First-principles data

cubic elemental tantalum in #229, tensile axis [100], superimposed isotropic tension held at 2 GPa, remaining stresses relaxed, with the hydrostatically expanded crystal as the stress and strain reference; GGA-PBEsol; Cauchy stress at 1% tensile strain 1.51 GPa; Cauchy stress at 2.5% tensile strain 3.74 GPa; Cauchy stress at 5% tensile strain 7.01 GPa; Cauchy stress at 7.5% tensile strain 9.49 GPa; Cauchy stress at 10% tensile strain 11.8 GPa; Cauchy stress at 12.5% tensile strain 13.4 GPa
single-atom Na on a free-standing graphene monolayer with a 4-atom vacancy (central C + 3 first neighbours); rev-vdW-DF2 on r2SCAN+rVV10 geometries (remark: the same calculation in r2SCAN+rVV10 missed its lab check); E<sub>sheet</sub> + E<sub>free</sub> atom − E<sub>sheet</sub>+atom at the most stable site 2.35 eV; transition-state energy relative to the isolated atom, for passage through the sheet -1.49 eV; energy at the most stable site relative to an adatom on the pristine sheet -1.64 eV; transition-state energy for passing through the sheet, relative to an adatom on the pristine sheet -0.78 eV